Calculated properties

Task: estimate the HSE06 result for rhombohedral VRh$_{3}$ (R-3m).
Answer: density of electronic states g(E) within roughly 0.4 eV on either side of the Fermi level 0.431 states/eV per atom and highest Γ-point phonon frequency of the simulation cell 288.9 cm-1

Q: What does EAM (force field) give for cubic Pd$_{7}$Ni (Fm-3m)?
A: The arithmetic mean of the Voigt and Reuss shear moduli is 52.30 GPa, the Hill-averaged Young's modulus is 143.8 GPa, the elastic modulus C$_{11}$ is 231.5 GPa, the elastic modulus C$_{12}$ is 171.8 GPa, the elastic modulus C$_{44}$ is 76.16 GPa and the isotropic Poisson ratio (VRH) is 0.375.

Q: What does PET-MAD-S 1.6+D3(BJ) (machine-learned potential) give for rhombohedral LaHCl$_{2}$ (R3m)?
A: The volume is 22.7 A^3/atom.

Q: What does DD-r²SCANH give for orthorhombic Mg$_{2}$TiO$_{4}$ (dimagnesium titanate) (Pbam)?
A: The computed electronic band gap is 5.14 eV.

Task: estimate the PBEsol result for rhombohedral ordered Hg$_{0.6}$Zn$_{0.4}$S (R3m).
Answer: B$_{0}$ 65 GPa

Q: What does r²SCAN give for Zr4Pt4PbGeSn2 (Cm)?
A: The ρ$_{calc}$ is 10.78 g cm⁻³, the ⟨d$_{NN}$⟩ is 2.701 angstrom, the lattice constant a is 14.88 angstrom, the unit cell dimension b is 4.489 angstrom, the lattice parameter c is 7.784 angstrom and the angle between the a and c axes of the conventional cell is 100.1 degrees.

Q: What does PBEsol give for monoclinic Rb$_{2}$NaInCl$_{4}$ (P2/m)?
A: The isotropic aggregate V$_{S}$ is 1.664 km s⁻¹ and the elastic Debye temperature θ$_{D}$ is 176.8 K.

Task: estimate the PET-OMat-S (machine-learned potential) result for cubic manganese hexafluorozirconate (+1% biaxial strain in the (001) plane).
Answer: total energy per atom referenced to zero strain 1.877 meV per atom and mean in-plane stress σ$_{∥}$ (positive = tensile) 1.613 GPa

Task: estimate the r²SCAN result for tetragonal Au$_{2}$PdIn (I4/mmm).
Answer: formation energy -0.30 eV atom⁻¹

Task: estimate the SCAN+rVV10 result for rhombohedral Pb$_{2}$TeBr$_{2}$ (R-3m).
Answer: computed smallest valence-to-conduction band gap at the same k-point 1.842 eV

Q: What does HISS give for cubic VIr (Pm-3m) (remark: without LO-TO splitting)?
A: The top zone-centre optical mode is 209 cm-1.

Q: What does r²SCAN give for orthorhombic Ag$_{2}$CdGeS$_{2}$Se$_{2}$ (Fmm2) (on the lattice of Ag2CdSnS2Se2)?
A: The ⟨d$_{NN}$⟩ is 2.433 angstrom and the average Ge-site bond length (4 nearest neighbors) is 2.340 angstrom.

Q: What does optB86b-vdW give for orthorhombic CoNi$_{3}$Si$_{8}$ (Cmmm)?
A: The density of electronic states g(E) within roughly 0.4 eV on either side of the Fermi level is 0.217 states/eV per atom.

Q: What does PBEsol give for orthorhombic KBiTi$_{2}$O$_{6}$ (Pmm2)?
A: The formation energy is -2.53 eV atom⁻¹.

Q: What does PBEsol+DMFT give for orthorhombic FePt$_{3}$B$_{2}$ (Fmm2) (on the lattice of FeNi3B2)?
A: The largest long-lived d-shell local moment in the paramagnetic state is 0.562 μ_B, the max. instantaneous d moment is 1.782 μ_B and the quasiparticle mass enhancement 1/Z is 1.528.

Q: What does PET-OMAD-S+D3(BJ) (machine-learned potential) give for triclinic ordered Sn$_{0.25}$Si$_{0.75}$STe (P1)?
A: The volume is 26.2 A^3/atom.